Computed values

When the gas-phase dissociation W(NtBu)(NMe2) → W(NtBu) + NMe2 is calculated with ωB97M-V//ωB97X-D3(BJ) (remark: not checked against measurements; a ground state's spin is unsure), the bond dissociation energy at 0 K is 3.35 eV.
When phosphorus incorporated on the nitrogen sublattice (P_N) in beta-Si3N4 (N site with 3 Si ligands, mean bond length 1.74 Å, net spin moment 1 μB when the charge is -1 and 0 μB when it is -2, metastable geometry at charge -2) is calculated with DD-r2SCAN + one-dimensional multiphonon theory with HSE06 coupling (remark: one charge is never the lowest (negative U); such values missed their lab check badly, and real capture can be far faster), the direct multiphonon capture cross-section at 300 K (electron capture at charge -1) is 1e-17 cm².
When the etch step (*O)Si(OH)3 + HF(g) → *OH + SiF(OH)3(g) (HF breaking the last Si-O back bond; once the site has reacted with 2 H2O) on amorphous SiO2 surface bearing 4.1 OH per square nanometer (reaction site: Si, initial bonds to O: 1.61, 1.61, 1.63 and 1.65 Å, bond broken: 1.63 Å, cell area: 1.45 nm²) is calculated with r2SCAN+rVV10 (remark: not checked against measurements; one patch of a glass that a learned potential made; one site of one small amorphous model; the surface is metastable, as it has a lower form), the adsorption energy before reaction (negative if bound) is -0.70 eV, the reaction energy (from the separated reactants to the separated products) is 0.25 eV, the reaction energy (from the separated reactants to the adsorbed products, before desorption) is -0.83 eV and the desorption energy of the gaseous product is 1.08 eV.
We ran r2SCAN on a regular Si atom (as a self-trapping site) near the interface of HfO2/SiO2 on Si0.75Ge0.25(001) strained to Si (0.9 Å into the amorphous SiO2 from interface 3, the second interface of SiO2 with HfO2, at a site bonded to 4 O, Fermi level at the VBM of Si0.75Ge0.25) (remark: one site in one model; not checked against measurements) and found that its formation energy from the neutral site as built (charge 0) is 0.00 eV.